Calculated properties

gas-phase ion-pair formation e⁻ + GeH3(NHtBu) → GeH3⁻ + NHtBu⁺ (rearranged) + e⁻ by PBE0-D3(BJ)//ωB97X-D3(BJ) (remark: not checked against measurements) => 0 K thermochemical threshold energy 6.54 eV
S-decorated Σ3 (111)[1-10] STGB of BCC Mo, interstitial, 1.45 solute atoms per nm² by LAK + Landauer transport (remark: the same calculation in r2SCAN missed its lab check on pure metals' clean boundaries; may not be converged) => solute-induced increase in specific grain boundary resistance 0.075 fΩ m², resistance–area product (RA) 0.883 fΩ m², mean probability of electron backscattering at the interface 50.6 %, Landauer conductance per unit area 0.5736 ×10¹⁵ S/m²
ion-pair production in the gas phase (e + RhI2 → RhI⁺ + I⁻ + e) by CCSD(T)//ωB97X-D3(BJ) (remark: not checked against measurements; a ground state's spin is unsure) => 0 K thermochemical threshold energy 7.30 eV
thermal ALD of rhodium films on Rh(211) from Rh(CH2CHCH2)(CO)2, with H2O as the second reactant, doses: 10 Pa for 2 s then 100 Pa for 10 s, with 5 s purges by a mean-field microkinetic model on optB88-vdW//rev-vdW-DF2 (worse than guessing on published processes) (remark: this model missed its lab check; every site acts as a step edge in the model; the precursor already loosens a ligand as it lands; the model has no sink for the precursor's carbon, so any that stays limits growth; no sign that the precursor is stable) => high-temperature end of the ALD window for a scan from 50 to 400 °C 325 °C
one Hf atom on free-standing graphene with a 21.8° tilt boundary of pentagons and heptagons, where it lands by r2SCAN+rVV10 (remark: this method missed its lab check) => magnitude of z relative to the sheet midplane 1.56 Å
gas-phase dissociation Ta(NtBu)(NEtMe)⁻ → Ta(NtBu) + NEtMe⁻ by ωB97M-V//ωB97X-D3(BJ) (remark: not checked against measurements) => fragmentation energy at 0 K 3.79 eV
4H-CSi (P63mc, #186), substitutional Cu on the C site, 4H polytype, quasi-cubic (k) C site, charge +3, Cu relaxed off the site, no free-carrier scattering, 1e20 defects/cm³ by HSE06 (partly with r2SCAN force constants) + T-matrix and Boltzmann transport (remark: the same calculation in r2SCAN missed its lab check on dopants that give free carriers; the defect's scattering is probably a little low; from a small supercell, whose images affect the defect strongly) => average phonon-defect relaxation rate 1/τ at 2 THz, force-constant change only 0.60 ns⁻¹, average phonon-defect relaxation rate 1/τ at 3 THz, force-constant change only 4.4 ns⁻¹, average phonon-defect relaxation rate 1/τ at 4 THz, force-constant change only 55 ns⁻¹, average phonon-defect relaxation rate 1/τ at 6 THz, force-constant change only 120 ns⁻¹, average phonon-defect relaxation rate 1/τ at 8 THz, force-constant change only 140 ns⁻¹, average phonon-defect relaxation rate 1/τ at 12 THz, force-constant change only 180 ns⁻¹
methylated a-SiO2 representing SiOCH, with surface densities of 2.8 nm⁻² for Si-CH3 and 1.4 nm⁻² for OH, reaction O-H* + Mo(NMe2)4 → O-Mo(NMe2)3* + HNMe2 (Mo(NMe2)4 = tetrakis(dimethylamido)molybdenum), 1.45 nm² cell by HSE06-D3(BJ)//r2SCAN+rVV10 (remark: r2SCAN+rVV10 missed its lab check on barriers; one patch of a glass that a learned potential made; the slab may have a lower form) => activation barrier from the adsorbed state 0.14 eV, transition-state energy relative to the separated reactants -0.89 eV